DFT results

| Compound | Space group | Case | Theory | Remark | Result | experiment |
|---|---|---|---|---|---|---|
| InGaAsSb | Pmm2 | -1.5% biaxial strain in the (001) plane | DFT (PBEsol) | without LO-TO splitting | highest zone-center phonon 232 cm⁻¹ | - |
| Fe$_2$CoNi | Cmmm | - | TPSS | - | magnetic moment 1.83 μB per atom | - |
| TiO$_2$ | Fd$\bar{3}$m | (001) biaxial strain, ε = -2.4% | DFT (PBE) | - | electron effective mass 0.93 electron masses | unstrained TiO2 (anatase, I41/amd): electron mass = 1 m_e (single crystal) |
| In3AlB2N6 | Cm | - | DFT-LDA | doubtful: the gap is so narrow that the bands may be crossed or inverted | calculated smallest direct gap 0.048 eV | - |
| ordered YRuGe$_{0.5}$Si$_{0.5}$ | Pmn2$_1$ | +0.5% strain applied along the [100] axis | DFT (PBE) | - | lattice constant a 4.386 Å; lattice constant b 7.029 Å; lattice constant c 7.191 Å; density 7.201 g/cm³; mean distance to the nearest neighbour 2.640 Å; shortest distance from Ge to its first shell of neighbours 2.546 Å | - |
| Ir$_3$Ga | P6$_3$/mmc | - | DFT (PBEsol) | - | density of states within about 0.2 eV of the Fermi level 0.998 states/eV per atom | - |
| W2MoCrN4 | P-3m1 | -3% uniaxial strain along [0001], other dimensions held | DFT (PBEsol) | doubtful | energy relative to the unstrained cell 22.67 meV/atom; uniaxial stress, positive in tension -26.50 GPa | - |
| AgInCuSn | Pmn2$_1$ | - | DFT (PBEsol) | - | volume 19.9 Å³ per atom | - |
| Cd$_3$Sn$_5$O$_8$ | P4mm | - | PBE+D3 | doubtful: it includes the strain energy of another functional's geometry | formation energy -1.06 eV per atom | - |
| W3MoFe8 | P3m1 | +2% biaxial strain in the (10-10) plane | SevenNet-0 (machine-learned potential) | - | volume 12.4 Å³ per atom | - |
| Al8Fe4Nd | I4/mmm, #139 | - | DFT (PBE) | - | lattice constant a 8.780 Å; lattice constant c 5.037 Å | a = 8.78, c = 5.04 Å (ThMn12 type, X-ray diffraction) |
| ordered In$_{0.75}$Ga$_{0.25}$Se | P3m1 | - | PBE+D3(BJ) | without LO-TO splitting | highest zone-center phonon 262 cm⁻¹ | - |
| GeSe | - | 2D sheet, keeping the GeS lattice | HSE06@PBE | - | calculated band gap 0.96 eV | - |
| cubic KNbO$_3$ | - | (001) biaxial strain, ε = +1% | MACE-MPA-0 (machine-learned potential) | without LO-TO splitting | highest zone-center phonon 446 cm⁻¹ | unstrained KNbO3 (cubic, Pm-3m): highest zone-centre phonon = 826 cm⁻¹ (710 K, LO3 mode, IR reflectance) |
| YbMn$_2$Sb$_2$ | P$\bar{3}$m1 | (0001) biaxial strain, ε = -1% | DFT (PBEsol) | - | strain normal to the (0001) plane 0.916 % | - |
| Mn$_2$SbP$_2$ | P6$_3$/mmc | - | vdW-DF2 | doubtful: it includes the strain energy of another functional's geometry | formation energy 0.28 eV per atom | - |